{"compound": "α-cristobalite SiO2(101) with 4.9 single silanols per nm²", "system": "reaction O-H* + BMe3 → O-BMe2* + CH4 (first ligand exchange), 1.63 nm² cell", "method": "HSE06-D3(BJ)//r²SCAN+rVV10", "theoretical energy gap of the unreacted thin slab including surface states [eV]": 7.75, "E_HOMO − E_vac of the slab before the reaction step [eV]": -9.19, "slab LUMO energy relative to vacuum before the reaction step [eV]": -1.44, "theoretical electronic gap of the thin slab model with its surface states in the TS structure [eV]": 6.88, "theoretical E_gap (thin slab, incl. surface states, after reaction, any gas product removed) [eV]": 6.90, "position of the slab's highest filled level on the vacuum scale following the reaction and release of any volatile product [eV]": -8.19}
{"compound": "bare Si(100), with buckled dimers (p(2×2))", "system": "reaction GaMe3 → GaMe2* + Me* (dissociative adsorption), computational cell spanning 1.18 nm^2", "method": "HSE06-D3(BJ)//r²SCAN+rVV10", "remark": "its k-points omit Γ, so the gap may be too wide", "theoretical energy gap of the unreacted thin slab including surface states [eV]": 0.80, "E_HOMO − E_vac of the slab before the reaction step [eV]": -5.50, "slab LUMO energy relative to vacuum before the reaction step [eV]": -4.70, "theoretical band gap of the thin slab with adsorbed products (surface states included) [eV]": 1.02}